LDA predicts that magnesium metagermanate in I4/mcm, No. 140 (at 10 gigapascals) has a conduction-band effective mass of 0.34 m_e. LDA gives CaHf2O6Sr in P4/mmm, No. 123 (at the lattice parameters of SrCaTi2O6) a conduction-band effective mass of 0.41 m_e.